Simulation summary

Formula, Space group, System, Functional, Remark, Result
Sn3Si3C4Ge2, Pmm2, -, HSE06, -, density of states within about 0.4 eV of the Fermi energy 0.105 states/eV per atom
La4PdPt3Si4, C2, ε_biax = +2% in the (001) plane, PBEsol, -, density of states within about 0.4 eV of the Fermi energy 0.677 states/eV per atom; E_strained − E_unstrained 8.669 meV/atom; average in-plane stress (tensile positive) 3.167 GPa
Zr3PdSi3, C2/m, -, TM, -, density of states within about 0.4 eV of the Fermi energy 0.454 states/eV per atom
Sn4Zn4Te3Se5, Cm, -, HSE06, -, density of states within about 0.4 eV of the Fermi energy 0.124 states/eV per atom
ZrRuSi, Pnma, -, PBEsol, -, density of states within about 0.4 eV of the Fermi energy 0.543 states/eV per atom; energy per atom referenced to the P-62m structure 25.42 meV/atom
Fe6AlSnC2, P4/mmm, ordered P4/mmm structure with 33% unlike-atom pairs, r2SCAN, -, density of states within about 0.4 eV of the Fermi energy 0.692 states/eV per atom; spin polarization P close to the Fermi level -44.75 %; highest spin moment of any atom 2.046 μB; configurational energy (Fm-3m ordering taken as zero) -4.507 meV/atom
PbSi5Se8, C2/m, -, r2SCAN+rVV10, -, density of states within about 0.4 eV of the Fermi energy 0.258 states/eV per atom
MoReS4, P-3m1, -, r2SCAN, -, density of states within about 0.4 eV of the Fermi energy 0.524 states/eV per atom
Mg4Ir8Al3Si, Pm-3m, -, HSE06, doubtful, density of states within about 0.4 eV of the Fermi energy 0.192 states/eV per atom
ZrNbSe3Te, Pm, +1.5% biaxial strain in the (001) plane, optB88-vdW, -, density of states within about 0.4 eV of the Fermi energy 0.558 states/eV per atom
FeCoNi6, Cmcm, ε_biax = +0.5% in the (010) plane, HSE06, -, density of states within about 0.4 eV of the Fermi energy 0.299 states/eV per atom; spin polarization P close to the Fermi level -29.54 %; highest spin moment of any atom 3.410 μB
TiAu4, Pnma, ε_biax = +1.5% in the (001) plane, PBEsol, -, density of states within about 0.4 eV of the Fermi energy 0.444 states/eV per atom; average in-plane stress (tensile positive) 4.018 GPa
Ta2InSe2S2, Cm, -, r2SCAN, -, density of states within about 0.4 eV of the Fermi energy 0.392 states/eV per atom; configurational energy (Imm2 ordering taken as zero) 5.047 meV/atom
Mn12Ge5, R32, -, BEEF-vdW, doubtful, density of states within about 0.4 eV of the Fermi energy 0.945 states/eV per atom; spin polarization P close to the Fermi level -0.53 %; highest spin moment of any atom 2.073 μB
ordered TaTe1.75S0.25, Pm, ε_biax = +4.5% in the (001) plane, LDA, -, density of states within about 0.4 eV of the Fermi energy 0.588 states/eV per atom
Hf3Co2Ni2Si5, Pmm2, at a pressure of 4 GPa, PBEsol, -, density of states within about 0.4 eV of the Fermi energy 0.586 states/eV per atom